Relaxed structures from a DFT study of these cases:
- Ta in place of one Co atom in the top plane of the ferromagnetic Co(0001) surface
- Ta in place of one Co atom 1.9 Å below the ferromagnetic Co(0001) surface
- Ta in place of one Co atom 4.0 Å below the ferromagnetic Co(0001) surface

They can include metastable forms, forms that only their symmetry keeps from distorting, and reference structures, such as a clean host or a free molecule. Many lattices were held, and may come from another functional. Learned potentials proposed many of the starting structures, and made any amorphous part.

A slab (53 Co and 1 Ta atoms, net moment 80.2 μB), relaxed in rev-vdW-DF2 with the first 18 atoms held:
54
Lattice="7.4199 0 0 -3.7099 6.4258 0 0 0 23.5" pbc="T T F"
Co 0 1.428 5.5
Co 2.473 1.428 5.5
Co 4.947 1.428 5.5
Co -1.237 3.57 5.5
Co 1.237 3.57 5.5
Co 3.71 3.57 5.5
Co -2.473 5.712 5.5
Co 0 5.712 5.5
Co 2.473 5.712 5.5
Co 1.237 0.714 7.497
Co 3.71 0.714 7.497
Co 6.183 0.714 7.497
Co 0 2.856 7.497
Co 2.473 2.856 7.497
Co 4.947 2.856 7.497
Co -1.237 4.998 7.497
Co 1.237 4.998 7.497
Co 3.71 4.998 7.497
Co 0 1.428 9.511
Co 2.473 1.43 9.516
Co 4.946 1.428 9.511
Co -1.237 3.572 9.517
Co 1.238 3.569 9.516
Co 3.708 3.569 9.516
Co -2.471 5.711 9.517
Co -0.002 5.711 9.517
Co 2.473 5.711 9.511
Co 1.238 0.715 11.486
Co 3.708 0.715 11.486
Co 6.183 0.714 11.485
Co 0.002 2.857 11.486
Co 2.473 2.856 11.504
Co 4.944 2.857 11.486
Co -1.237 4.998 11.508
Co 1.237 4.995 11.486
Co 3.71 4.996 11.486
Co -0.003 1.426 13.494
Co 2.473 1.419 13.522
Co 4.95 1.426 13.494
Co -1.237 3.561 13.503
Co 1.229 3.574 13.522
Co 3.718 3.574 13.522
Co -2.481 5.716 13.503
Co 0.007 5.716 13.503
Co 2.473 5.716 13.494
Co 6.184 0.714 15.444
Co 1.21 0.76 15.46
Co 3.737 0.76 15.46
Co 0.027 2.81 15.46
Co 4.92 2.81 15.46
Co 2.473 2.856 15.483
Co 1.29 4.997 15.46
Co 3.657 4.997 15.46
Ta -1.236 4.998 15.615

A slab (53 Co and 1 Ta atoms, net moment 80.5 μB), relaxed in rev-vdW-DF2 with the first 18 atoms held:
54
Lattice="7.4199 0 0 -3.7099 6.4258 0 0 0 23.5" pbc="T T F"
Co 0 1.428 5.5
Co 2.473 1.428 5.5
Co 4.947 1.428 5.5
Co -1.237 3.57 5.5
Co 1.237 3.57 5.5
Co 3.71 3.57 5.5
Co -2.473 5.712 5.5
Co 0 5.712 5.5
Co 2.473 5.712 5.5
Co 1.237 0.714 7.497
Co 3.71 0.714 7.497
Co 6.183 0.714 7.497
Co 0 2.856 7.497
Co 2.473 2.856 7.497
Co 4.947 2.856 7.497
Co -1.237 4.998 7.497
Co 1.237 4.998 7.497
Co 3.71 4.998 7.497
Co 0 1.428 9.523
Co 2.479 1.433 9.507
Co 4.941 1.433 9.507
Co -1.244 3.572 9.507
Co 1.244 3.572 9.507
Co 3.71 3.57 9.54
Co -2.475 5.705 9.507
Co 0 5.712 9.516
Co 2.475 5.705 9.507
Co 1.264 0.698 11.457
Co 3.71 0.715 11.498
Co 6.156 0.698 11.457
Co 2.461 2.849 11.513
Co 4.959 2.849 11.513
Co 0 2.888 11.457
Co -1.237 4.997 11.498
Co 1.237 4.997 11.498
Co 3.71 5.012 11.513
Co 2.517 1.422 13.54
Co 4.903 1.422 13.54
Co -1.254 3.61 13.539
Co 1.254 3.61 13.539
Co 3.71 3.57 13.525
Co -2.446 5.676 13.54
Co 0 5.712 13.534
Co 2.446 5.676 13.54
Ta 0 1.427 13.569
Co 3.71 0.71 15.491
Co 2.466 2.851 15.467
Co 4.954 2.851 15.467
Co -1.234 4.999 15.491
Co 1.234 4.999 15.491
Co 3.71 5.006 15.467
Co 1.272 0.693 15.597
Co 6.148 0.693 15.597
Co 0 2.896 15.597

A slab (53 Co and 1 Ta atoms, net moment 80.5 μB), relaxed in rev-vdW-DF2 with the first 18 atoms held:
54
Lattice="7.4199 0 0 -3.7099 6.4258 0 0 0 23.5" pbc="T T F"
Co 0 1.428 5.5
Co 2.473 1.428 5.5
Co 4.947 1.428 5.5
Co -1.237 3.57 5.5
Co 1.237 3.57 5.5
Co 3.71 3.57 5.5
Co -2.473 5.712 5.5
Co 0 5.712 5.5
Co 2.473 5.712 5.5
Co 1.237 0.714 7.497
Co 3.71 0.714 7.497
Co 6.183 0.714 7.497
Co 0 2.856 7.497
Co 2.473 2.856 7.497
Co 4.947 2.856 7.497
Co -1.237 4.998 7.497
Co 1.237 4.998 7.497
Co 3.71 4.998 7.497
Co 0 1.428 9.524
Co 2.473 1.417 9.543
Co 4.946 1.428 9.524
Co -1.237 3.532 9.471
Co 1.227 3.576 9.543
Co 3.72 3.576 9.543
Co -2.506 5.731 9.471
Co 0.033 5.731 9.471
Co 2.473 5.712 9.524
Co 6.183 0.714 11.521
Co 1.209 0.752 11.525
Co 3.738 0.752 11.525
Co 0.018 2.813 11.525
Co 4.928 2.813 11.525
Co 2.473 2.856 11.519
Ta -1.237 4.998 11.516
Co 1.283 5.004 11.525
Co 3.663 5.003 11.525
Co 2.473 1.413 13.547
Co 1.223 3.578 13.547
Co 3.723 3.578 13.547
Co 0 1.428 13.569
Co 4.946 1.428 13.569
Co -1.237 3.535 13.622
Co -2.503 5.729 13.622
Co 0.03 5.729 13.622
Co 2.473 5.712 13.569
Co 1.238 0.724 15.528
Co 3.708 0.723 15.528
Co 6.183 0.714 15.523
Co 0.009 2.852 15.528
Co 2.473 2.856 15.48
Co 4.937 2.853 15.528
Co -1.237 4.998 15.529
Co 1.244 4.992 15.528
Co 3.702 4.992 15.528
